DFT results

DFT-r2SCAN run on hexagonal SrMg5 in P63/mmc, (10-13) facet finished: surface formation energy = 0.70 J/m2
DFT-r2SCAN run on K2Cu2HfSe4 in C2/m, (11-1) surface (remark: perhaps lowered by a distortion) finished: surface formation energy = 0.34 J/m2
DFT-r2SCAN run on tetragonal TaMo2 in I4/mmm, (101) facet finished: surface formation energy = 3.49 J/m2
r²SCAN+rVV10 run on Nowotny–Juza LiMgAs, (331) facet finished: surface formation energy = 0.84 J/m2
r²SCAN+D4 run on PtTe2 in P-3m1, (0001) surface finished: surface formation energy = 0.23 J/m2
DFT-r2SCAN run on orthorhombic Ti2NbC3 in Pnma, (102) facet finished: surface formation energy = 1.93 J/m2
r²SCAN+rVV10 run on In2BiAs in I-42d, (102) surface finished: surface formation energy = 0.53 J/m2
r²SCAN+rVV10 run on Pb18TiSiO22 in I4, (001) surface finished: surface formation energy = 0.25 J/m2
DFT-r2SCAN run on monoclinic MgZn31O16Se16 in C2, (30-1) facet finished: surface formation energy = 0.55 J/m2
r²SCAN+rVV10 run on triclinic KSbSe2 in P-1, (10-1) facet finished: surface formation energy = 0.27 J/m2
DFT-r2SCAN run on orthorhombic CuPS in Pnma, (010) facet finished: surface formation energy = 0.56 J/m2
DFT-r2SCAN run on hcp Co in P63/mmc, (0001) surface, no spin finished: surface formation energy = 2.72 J/m2; vs experiment: Co (β (HCP), P63/mmc): mean surface energy = 2.1 J/m²
r²SCAN+rVV10 run on cubic GdMn3V4O12 in Im-3, (321) facet finished: surface formation energy = 1.73 J/m2
RPBE run on L21 Co2MnGe, (111) facet finished: surface formation energy = 2.06 J/m2
r²SCAN+rVV10 run on AgAlSiSe4 in I-4, (211) surface finished: surface formation energy = 0.70 J/m2
DFT-r2SCAN run on monoclinic Cu2GeO3 in Cc, (010) facet finished: surface formation energy = 0.12 J/m2
r²SCAN+rVV10 run on orthorhombic SrCaCu in Cmcm, (010) facet finished: surface formation energy = 0.45 J/m2
DFT-r2SCAN run on orthorhombic GaAlO3 in Pna21, (102) facet finished: surface formation energy = 1.59 J/m2
DFT-r2SCAN run on CoGa15Si16O48 in P31m, (10-11) surface (remark: may be polar) finished: surface formation energy = 1.25 J/m2
DFT-r2SCAN run on orthorhombic Sm3Rh2Ge3 in Cmcm, (010) facet finished: surface formation energy = 0.89 J/m2
r²SCAN+rVV10 run on tetragonal CaPd2P2 in I4/mmm, (112) facet finished: surface formation energy = 1.08 J/m2
DFT-r2SCAN run on Pd2Te in Pnma, (011) surface finished: surface formation energy = 0.46 J/m2
DFT-r2SCAN run on tetragonal Zr2Be2Pb in P4/mbm, (301) facet finished: surface formation energy = 1.72 J/m2
r²SCAN+U run on Fe8VO4(PO4)7 in P1, (100) surface finished: surface formation energy = 0.55 J/m2